Calculated properties

We ran r2SCAN+rVV10 on a C atom (bonded to O and 2 C; one of 2 alike) of intact adsorbed acetylacetone (enol) on O(2×1)/Mo(110) with threefold-hollow adsorption at θ_O = 0.5 (surface coverage 0.89 nm⁻²) (remark: at best metastable, as a reacted form is lower) and found that its d_C-O is 1.30 Å, its shortest C–C bond length is 1.39 Å, its longest C–C bond length is 1.49 Å and its vertical offset Δz from the highest non-H atom of the pre-adsorption surface is 2.8 Å. We ran optB88-vdW//r2SCAN+rVV10 on the reaction RuCpEt(CO)2 → Ru(C5H5)Et(CO)* + CO (RuCpEt(CO)2 = dicarbonyl(cyclopentadienyl)(ethyl)ruthenium) at a full inhibitor layer of acetylacetone (enol) (bound by Hacac + NH2* → C5H7O2* + NH3; 3.4 per nm²) on amorphous Si3N4 with 4.3 NH2 and 4.3 NH per nm² (1.16 nm² cell) (remark: not checked against measurements; a structure isn't fully relaxed; from a constrained structure, not a true saddle; its edge-sharing tetrahedra may be unusually reactive; one patch of a glass that a learned potential made; the slab has a lower form) and found that its transition-state level, with the zero of energy at the separated reactants is 6.72 eV, its activation energy from the adsorbed state is 7.55 eV and its increase in TS energy caused by the inhibitor, relative to the uninhibited surface, each at its best site is 5.55 eV. When Ge (germanium) (space group Fd-3m) (under uniaxial compression along [100], all other stress components relaxed) is calculated with DFT-r2SCAN, the strain energy at 0.8% compressive strain is 0.4 meV/atom, the strain energy at 2% compressive strain is 2.9 meV/atom, the strain energy at 4% compressive strain is 11.5 meV/atom, the strain energy at 6% compressive strain is 25.6 meV/atom, the strain energy at 8% compressive strain is 44.8 meV/atom and the strain energy at 10% compressive strain is 68.3 meV/atom. We ran scalar-relativistic LDA on a neutral N atom interacting with a neutral Ba atom in vacuum (lowest electronic state found, relative to the separated-atom limit) (remark: not checked against measurements) and found that its pair potential V(r) at r = 1.8 Å is -3.554 eV.